AgCa2O6I (No. 146) was studied in DFT-r2SCAN, where its calculated occupied-unoccupied gap equals 1.586 eV.